First-principles data

Compound  Symmetry  System  Theory  Remark  Electron effective mass [mₑ]  lab value
Li2ScAlO4  P-3m1  -  DFT (LDA)  -  0.47  -
GaAl3Sb2As2  Cmm2  +2.4% biaxial strain in the (001) plane  DFT (PBE)  doubtful  0.13  -
Ga2InScO6  Cm  +2% biaxial strain in the (001) plane  DFT (PBE)  -  0.25  -
AlHf2TaO8  I-4  -  DFT (PBEsol)  -  1.27  -
YScIn2N4  Fmmm  -  DFT (PBE)  -  0.19  -
chalcopyrite CuAlS2  I-42d  -  revPBE+D3(BJ)  -  0.21  electron mass 0.12 m_e (single crystal, exciton reflectivity analysis)
MoWS2Se2  Cm  -  GFN1-xTB (tight binding)  doubtful: it relaxed to a cell whose proportions differ from the given one's by over 8%  1.17  -
monoclinic HfO2  P21/c  -  DFT (PBEsol)  -  1.42  -